Experiment gives O2 Si1 (amorphous) a band gap of 8.9 eV (approximate). Within HSE06, O2 Si1 in C2 is found to have a calculated band gap of 7.54 eV. ordered GaTe0.75Se0.25 in Pm (strained +4.5% in shear between [100] and [010]) was studied in HSE06+D3(BJ), where its calculated smallest direct gap equals 1.034 eV, its energy relative to the unstrained cell equals 5.847 meV/atom and its shear stress equals 1.509 GPa. Within r²SCAN, K2SCl6 in Fm-3m is found to have a calculated band gap of 2.16 eV. Within TASK, Bi2 Ca1 O2 S2 in Cm is found to have a hole mass (harmonic mean over directions) of 1.217 m_e.